First-principles data

| compound | symmetry | system | functional | remark | result | observed |
|---|---|---|---|---|---|---|
| orthorhombic Zn₃SSeTe | Imm2 | - | Stillinger-Weber (force field) | - | Hill shear modulus 34.41 GPa; VRH-averaged elastic modulus E 91.12 GPa; VRH Poisson's ratio 0.324; longitudinal wave speed c$_{L}$ in a polycrystal 5.118 km s⁻¹; polycrystalline shear wave velocity 2.611 km s⁻¹; elastic-constant Debye temperature T$_{D}$ 302.6 K | - |
| Pb$_{2}$CdSnSe$_{4}$ | No. 10 | Sn$_\text{Cd}^{×}$, 32-atom host supercell, chemical potentials taken from the elemental phases | LDA | - | formation enthalpy 0.06 eV | - |
| LaZrNi2Ge2 | P-3m1 | (11-20) surface, 8.3 Å film | vdW-DF-C09 | - | N(E) within ~0.2 eV of E$_{F}$ 0.810 states/eV per atom | - |
| PdAu$_{2}$Al$_{6}$ | No. 71 | (100) slab, 4.2 Å slab | LDA | - | computed band-gap energy 0.00 eV | - |
| CoPt3Al4 | R3 | - | HSE | - | N(E) within ~0.4 eV of E$_{F}$ 0.394 states/eV per atom; energy relative to the composition-weighted average of PtAl and CoAl in their P213 forms 50.19 meV atom⁻¹ | - |
| stannite copper cadmium tin selenide | No. 121 | Na$_\text{Cu}$, substitution level 1/8 | r²SCAN | - | a 5.894 Å; lattice parameter c 11.59 Å; doped-site bond distance d$_{avg}$, averaged over the 4 nearest neighbours 2.710 Å; ΔV$_{atom}$/V$_{atom}$ 2.474 % | - |
| V$_{2}$FePt$_{6}$ | No. 189 | neutral vanadium antisite on the Pt site (12-fold site), 27-atom host supercell, chemical potentials taken from the elemental phases | GGA-PBEsol | not the ground state; doubtful | formation enthalpy -0.18 eV | - |
| PdSiS$_{3}$ | No. 12 | Bi$_\text{Pd}$, substitution level 1/6 | PBEsol+DMFT | - | maximum dynamically screened moment of a d shell in the paramagnetic state 0.400 Bohr magnetons; maximum instantaneous local moment of a d shell 0.841 Bohr magnetons | - |
| Ti$_{3}$Ir$_{2}$Pd | No. 123 | - | GGA-PBEsol | - | lowest zone-centre optic mode frequency (negative when imaginary) 71.41 cm⁻¹ | - |
| MgAg$_{2}$SnSe$_{4}$ | No. 121 | Cd$_\text{Ag}$, substitution level 1/10 | PET-OMat-S+D3(BJ) (machine-learned potential) | - | energy of substitution -0.66 eV | - |
| InCrBF6 | P1 | - | PBEsol+DMFT | - | maximum dynamically screened moment of a d shell in the paramagnetic state 3.903 Bohr magnetons; maximum instantaneous local moment of a d shell 3.932 Bohr magnetons | - |
| Ga$_{6}$Al$_{2}$Se$_{5}$S$_{3}$ | No. 156 | V$_\text{Se}^{×}$ (site 4 of 5), simulation box of 48 atoms | DD-r2SCANH | - | computed widest gap in the density of states around E$_{F}$ 1.338 eV; computed occupied-unoccupied gap 1.338 eV | - |
| Y$_{4}$Au$_{3}$Zn | No. 25 | V$_\text{Zn}^{×}$, 32-atom host supercell, chemical potentials taken from the elemental phases | PET-OMat-S (machine-learned potential) | - | formation enthalpy 1.16 eV | - |
| LaLuO3 | P3m1 | (11-20) surface, 3.7 Å film | PET-OMat-S+D3(BJ) (machine-learned potential) | - | E$_{surf}$ 1.17 J/m2 | - |
| PtNi$_{2}$Cu$_{5}$ | No. 139 | (100) slab, 5.4 Å slab | GGA-PBEsol | - | electron work function 5.04 eV | - |
| trigonal Pb₃SSeTe | P3m1 | Bi_Se (site 2 of 2), 1 in 6 | HSE | doubtful | net spin magnetization integrated over the cell 0.500 Bohr magnetons; highest spin moment of any atom 0.060 Bohr magnetons | - |
| Ga2AlN3 | P-4m2 | neutral Ga vacancy (site 2 of 3), 48-atom cell, from the pure elements | PET-OMat-S+D3(BJ) (machine-learned potential) | - | formation enthalpy 7.27 eV | - |
| TiTaCo$_{4}$Pt$_{2}$ | No. 25 | Ti$_\text{Ta}^{×}$, 32-atom host supercell, chemical potentials taken from the elemental phases | GGA-PBEsol | - | formation enthalpy -0.57 eV | - |
| SrBi$_{2}$HfO$_{6}$ | No. 146 | O$_\text{i}^{×}$, simulation box of 30 atoms | HSE | - | computed widest gap in the density of states around E$_{F}$ 4.034 eV; computed occupied-unoccupied gap 4.034 eV | - |
| D022 TaPd$_{3}$ | No. 139 | Be$_\text{Pd}$ (site 2 of 2), substitution level 1/27 | HSE | - | energy of substitution 1.06 eV | - |
| Li2BaMnV2O8 | P-3 | neutral O vacancy (4-fold site), 42-atom cell, from the pure elements | LDA | doubtful: it includes the strain energy of another functional's geometry | formation enthalpy 6.11 eV | - |
| chalcopyrite zinc silicon diphosphide | No. 122 | Fe$_\text{Si}$, substitution level 1/8 | r²SCAN | - | computed widest gap in the density of states around E$_{F}$ 0.519 eV; computed occupied-unoccupied gap 0.519 eV | undoped ZnSiP2 (chalcopyrite, I-42d): band gap = 2.15 eV (single crystal, 77 K, pseudodirect, lowest of three valence bands, polarized optical absorption) |
| SnGe$_{2}$Si$_{2}$C | No. 8 | - | r²SCAN | - | volume per atom 19.1 A^3/atom | - |
| Ba2Au6ZnGa | R-3m | (10-10) surface, 7.9 Å film | GGA-PBEsol | - | electron work function 3.87 eV | - |